First-principles data

According to r2SCAN molecular dynamics, the recoil ejection of Si from the surface of fluorine-terminated silicon (100) in the 2×1 reconstruction (one F at each end of every dimer) (kick along the outward normal to the Si atom, which has 4 Si-Si bonds to the surface and lies 2.71 Å below the highest atom, 1.18 nm² cell at 0 K) (remark: this method missed its lab check on differences between elements' cohesive energies; it passes close to another atom) has a threshold recoil energy Eth of 13.0 eV and a minimum recoil energy for ejection over the removal energy at frozen geometry of 1.44.
According to r2SCAN molecular dynamics, the recoil ejection of HfCl from the surface of a-HfO2 carrying 6.7 OH nm⁻², 6.7 nm⁻² of which were then replaced by Cl (kick along the outward normal to the group HfCl as a whole with ligands that it shared with its neighbours, which has 3 Hf-O, 3 Hf-Cl and 1 Cl-Hf bonds to the surface and whose Hf lies 3.66 Å below the highest atom, 1.19 nm² cell at 0 K) (remark: not checked against measurements; may be off, as the trajectory didn't conserve energy well; it passes close to another atom; a learned potential made the glass; the threshold for a recoil of one of its atoms alone could be quite different) has a critical recoil energy for the Hf to be ejected as HfCl4 of 15.2 eV.